Computed values

| Crystal | Case | Method | Remark | Lower-bound log₁₀ uptake-rate ratio, TiN(100)/Si3N4, at 350 °C | Upper limit of log10 of the uptake rate on TiN(100) over that on Si3N4 at 350 °C |
|---|---|---|---|---|---|
| uncovered TiN(100) vs. amorphous Si3N4 functionalized with NH2 at 4.3/nm² and NH at 4.3/nm² | initial uptake of RuO4 after the inhibitor ethanethiol (100 Pa; a full layer wherever it stays), precursor pressure of 10 Pa | transition-state theory on optB88-vdW//r²SCAN+rVV10 (no better than guessing on published processes) | r2SCAN+rVV10 missed its lab check on sticking probabilities; first steps on ideal surfaces, not a film's selectivity; one patch of a glass that a learned potential made; the limits are for a further step that takes 1 s or no time; the slab has a lower form; this approach missed its lab check on selectivity; uptake on TiN(100) is rough | 6.7 | 8.4 |